Simulation summary

* triclinic SrCa7Ni4 (P1), +4.5% biaxial strain in the (100) plane: MACE-MPA-0 (machine-learned potential) average volume per atom 31.5 Å³/atom